t-Hf0.5Zr0.5O2 (101) slab in vacuum (P42/nmc, 6 cation layers), indexed on a 3.6 × 3.6 × 5.2 Å cell, Hf and Zr in alternate planes, bare, doped with 1 La for Hf and 1 F for O per 45 Å² cell, dopants in the outermost cation layer
functional: one-shot HSE06 on r2SCAN+rVV10 orbitals and geometries
remark: not checked against measurements; the doped film is only metastable
La incorporation energy from hexagonal La2O3 and HF with monoclinic HfO2 and H2O formed: -2.926 eV per La

a free-standing (010) film of 6 cation layers cut from polar orthorhombic (Pca21) ZrO2, polar axis c, 2×1 cell, bare, doped with 1 La for Zr and 1 interstitial H per 54 Å² cell, dopants in the middle layers
functional: PBEsol on r2SCAN+rVV10 geometries
remark: not checked against measurements; the doped film is only metastable
ΔE_sol (host + hexagonal La2O3 + H2O → doped host + monoclinic ZrO2): -0.452 eV per La
magnitude of the dopant-induced change in the vacuum potential step across the slab: 0.52 eV

vacuum-separated HfO2 (100) slab containing 6 cation planes and constructed from the non-centrosymmetric orthorhombic structure (space group Pca2_1), polar axis c, 1×2 cell, bare, doped with 1 La for Hf and 1 F for O per 51 Å² cell, dopants in the middle layers
functional: LDA on r2SCAN+rVV10 geometries
remark: not checked against measurements
La incorporation energy from hexagonal La2O3 and HF with monoclinic HfO2 and H2O formed: -0.308 eV per La
magnitude of the dopant-induced change in the vacuum potential step across the slab: 0.11 eV

freestanding (01-12)-oriented α-Al2O3 (corundum structure, R-3c) film 8 cation layers thick, indexed on a 4.8 × 4.8 × 13.0 Å cell, 2×2 cell, bare, doped with 1 La for Al per 97 Å² cell, dopants in the outermost cation layer
functional: r2SCAN on r2SCAN+rVV10 geometries
remark: not checked against measurements
solution energy (taking up hexagonal La2O3 and giving off corundum): -0.594 eV per La
ΔE_vac(doped) − ΔE_vac(undoped) with ΔE_vac taken as dopant-side face minus far face: -1.32 eV